- InAlPSb [P-4m2]: SG4 E_f -0.10 eV per atom
- ZrPd3Au2 [Cmmm], +1% biaxial strain in the (001) plane: GGA-PBEsol wavenumber of the lowest-lying optical phonon at the Brillouin zone centre (negative if imaginary) 81.12 cm-1
- LiBeSb (lithium beryllium antimonide) [F-43m]: revPBE0 calculated Eg 1.92 eV
- SnGeSi4 [I-4m2]: PET-OMat-S (machine-learned potential) (remark: without LO-TO splitting) highest Γ-point phonon frequency 451 cm-1
- Ba2AuIn3 [Cm], +3% biaxial strain in the (001) plane: r2SCAN+SOC volume per atom 32.0 Å3/atom
- intermetallic AgLa2Y [I-4m2], keeping the MgLa2Y lattice: r2SCAN+SOC calculated Eg 0.00 eV
- Ca2CuAuZn4Sn2 [Amm2]: r²SCAN isotropic aggregate VP 3.781 km/s, speed of sound (shear waves, polycrystal) 1.794 km/s, Debye temperature from elastic constants 218.9 K
- Mg3Ir2RhIn3 [P-62m]: GGA-PBEsol volume per atom 17.2 Å3/atom
- KAlF2Cl2 [P4/mmm]: PET-OMat-S (machine-learned potential) GH 31.75 GPa, isotropic Young's modulus in the Voigt–Reuss–Hill (VRH) scheme 78.94 GPa, second-order elastic constant C11 126.3 GPa, second-order elastic constant C12 17.34 GPa, second-order elastic constant C13 24.90 GPa, second-order elastic constant C33 81.28 GPa
- ordered Hf0.5Zr0.5W2 [F-43m]: HSE E_f -0.15 eV per atom
- In2Ge2Ga2Te3Se3 [Amm2]: HISS volume per atom 25.4 Å3/atom
- MoNbCN [P21/m]: GGA-PBEsol incompressibility 271 GPa